monoclinic ZrO2 (P21/c), Sc on Zr's site next to a vacancy of O, charge +2, spin 1/2, on the O site with 3 Zr at a mean 2.09 Å, about C1 symmetry, nucleus: Zr with 6 O at 2.03 to 2.26 Å, 3.61 Å from the atom with the most spin; hybrid DFT (HSE06) (remark: the isotropic part is numerically unsure by about 3 MHz; the isotropic part lacks core polarization); isotropic ⁹¹Zr hyperfine coupling a 1.55 MHz
HfZrO4 (Pc), Sr on Hf's site next to a vacancy of O, polar orthorhombic phase, Hf and Zr in alternate (001) planes, charge +1, spin 1/2, on the O site with 2 Hf and 1 Zr at a mean 2.11 Å, about C1 symmetry, nucleus: Zr with 7 O at 2.07 to 2.26 Å, 2.07 Å from the atom with the most spin; DD-PBE0 on HSE06 geometries (remark: this charge is never the stable one; the isotropic part is numerically unsure by about 3 MHz; the isotropic part lacks core polarization); isotropic ⁹¹Zr hyperfine coupling a 6.34 MHz